Within r²SCAN, a Ga atom (bonded to 4 O; 3.64 Å from the defect) at an O vacancy holding one H (charge +1; as H on metal; the missing O was bonded to 1 In and 2 Ga; nearest metals Ga at 1.6 Å, Ga at 2.0 Å, In at 2.5 Å, Ga at 3.3 Å and Ga at 3.6 Å) in amorphous indium gallium oxide with an atomic In:Ga ratio of 1:5 (remark: such values missed their lab check; a learned potential made the glass; the sign means little, as η is near 1) is found to have a quadrupole coupling C_Q of ⁷¹Ga of -11.0 MHz and a field-gradient asymmetry η of 0.91. Within HSE06 on r²SCAN geometries, a Ga atom (bonded to 4 O; 2.39 Å from the defect) at interstitial H (charge -1; as a hydroxyl; nearest metals Zn at 2.3 Å, Ga at 2.4 Å, Ga at 2.5 Å, Zn at 2.6 Å and Ga at 3.3 Å) in amorphous Ga-Zn oxide (Ga:Zn = 2:1) (remark: such values missed their lab check; a learned potential made the glass; it may ionize in a larger cell; metals trap two of the electrons) is found to have a quadrupole coupling C_Q of ⁷¹Ga of -12.0 MHz. A Ga atom (bonded to 4 O; 3.50 Å from the defect) at interstitial H (charge -1; as H on metal; nearest metals Ga at 1.7 Å, In at 1.9 Å, Ga at 3.1 Å, Ga at 3.2 Å and In at 3.2 Å) in amorphous In-Ga oxide (In:Ga = 1:2) was studied in HSE06 on r²SCAN geometries (remark: such values missed their lab check; a learned potential made the glass; usually not the lowest form at this charge; includes a lasting rearrangement of the glass), where its quadrupole coupling C_Q of ⁷¹Ga equals -11.6 MHz.